| Formula | Space group | System | Theory | Remark | Formation energy [eV] |
|---|---|---|---|---|---|
| tetragonal CuPt<sub>3</sub>Ca<sub>2</sub>As<sub>4</sub> | P-4m2 | neutral As monovacancy (site 3 of 3), pure-element reservoirs, 30-atom supercell | r2SCAN | - | 2.43 |
| tetragonal TaTiHf<sub>2</sub>N | P4/mmm | neutral Hf on the Ta site, pure-element reservoirs, 30-atom supercell | PBEsol | - | -0.06 |
| trigonal Al<sub>4</sub>Ga<sub>2</sub>AsSb<sub>5</sub> | P3m1 | neutral Al monovacancy (site 2 of 4), pure-element reservoirs, 36-atom supercell | HSE06 | doubtful: it includes the strain energy of another functional's geometry | 3.18 |
| rhombohedral In<sub>3</sub>N<sub>2</sub>P | R3 | neutral P monovacancy (site 1 of 2), pure-element reservoirs, 24-atom supercell | HSE06 | doubtful: it includes the strain energy of another functional's geometry | 1.90 |
| triclinic Al<sub>2</sub>Cs<sub>2</sub>P<sub>2</sub>O<sub>9</sub> | P-1 | neutral Al monovacancy, pure-element reservoirs, 45-atom supercell | PBEsol | - | 12.70 |
| orthorhombic Sn<sub>7</sub>CdO<sub>8</sub> | Amm2 | neutral Sn monovacancy (site 3 of 5), pure-element reservoirs, 32-atom supercell | r2SCAN+D3(BJ) | - | 2.18 |
| Ni5AuSn2 | Ama2 | neutral Sn-on-Au antisite, 48-atom cell, from the pure elements | vdW-DF2 | doubtful: it includes the strain energy of another functional's geometry | 1.26 |
| tetragonal Ga<sub>4</sub>InCuSe<sub>8</sub> | P-42m | neutral Ga self-interstitial, pure-element reservoirs, 28-atom supercell | HSE06 | doubtful: it includes the strain energy of another functional's geometry | 2.44 |
| RaSr3S4 | Cmmm | neutral Ra vacancy, 32-atom cell, from the pure elements | r2SCAN+D4 | - | 7.65 |
| orthorhombic MoTa<sub>2</sub>N<sub>3</sub> | Pmc2<sub>1</sub> | neutral N monovacancy (next to 2 Mo and 3 Ta), pure-element reservoirs, 24-atom supercell | PET-OMAD-S (machine-learned potential) | - | 2.04 |
| monoclinic ZnTi<sub>2</sub>O | P2<sub>1</sub>/m | neutral N interstitial, pure-element reservoirs, 32-atom supercell | SOGGA | doubtful: it includes the strain energy of another functional's geometry | -1.94 |
| cubic Sn<sub>2</sub>Sc<sub>6</sub>O | Fm-3m | neutral Sn monovacancy, pure-element reservoirs, 36-atom supercell | SOGGA | doubtful: it includes the strain energy of another functional's geometry | 4.02 |
| tetragonal GeSiO<sub>4</sub> | P-42<sub>1</sub>m | neutral Si on the Ge site, pure-element reservoirs, 24-atom supercell | PBEsol | - | -2.98 |
| tetragonal dipotassium tetrafluorozincate | I4/mmm | neutral Zn monovacancy, pure-element reservoirs, 35-atom supercell | r2SCAN | - | 8.20 |
| rhombohedral CaCsN<sub>3</sub>O<sub>6</sub> | R3 | neutral Xe interstitial, pure-element reservoirs, 44-atom supercell | HSE06 | doubtful: it includes the strain energy of another functional's geometry | 2.99 |
| trigonal AlGaAs<sub>2</sub> | P3m1 | neutral Al monovacancy (site 3 of 3), pure-element reservoirs, 36-atom supercell | PBEsol | - | 3.73 |
| orthorhombic Ga<sub>2</sub>SrS<sub>2</sub>Se<sub>2</sub> | Cccm | neutral S on the Se site, pure-element reservoirs, 42-atom supercell | rev-vdW-DF2 | doubtful: it includes the strain energy of another functional's geometry | -0.39 |
| tetragonal Zn<sub>2</sub>AuRu | P4/mmm | neutral Zn monovacancy, pure-element reservoirs, 32-atom supercell | PET-MAD-S 1.6 (machine-learned potential) | - | 1.99 |
| monoclinic Al<sub>4</sub>In<sub>3</sub>As<sub>5</sub>Sb<sub>2</sub> | Cm | neutral Sb on the As site (site 4 of 5), pure-element reservoirs, 42-atom supercell | PBEsol | - | 0.49 |
| WRhPt14 | P4/mmm | neutral W-on-Pt antisite (site 2 of 5), 32-atom cell, from the pure elements | HSE06 | doubtful: it includes the strain energy of another functional's geometry | -0.12 |
| rhombohedral SnAg<sub>2</sub>PdMg<sub>4</sub> | R-3m | neutral Sn on the Mg site (14-fold site), pure-element reservoirs, 32-atom supercell | SG4 | doubtful: it includes the strain energy of another functional's geometry | 0.25 |
| AlGaIn6N8 | Cm, monoclinic | neutral vacant N site (site 4 of 8), 32-atom cell, from the pure elements | MACE-MPA-0 (machine-learned potential) | - | 1.86 |
| rhombohedral KIBr<sub>2</sub> | R-3m | neutral Br monovacancy, pure-element reservoirs, 28-atom supercell | HSE06 | doubtful: it includes the strain energy of another functional's geometry | 1.40 |
| tetragonal AlPtMo<sub>6</sub> | P-4m2 | neutral Al on the Pt site, pure-element reservoirs, 32-atom supercell | r2SCAN+SOC | doubtful: it includes the strain energy of another functional's geometry | -0.55 |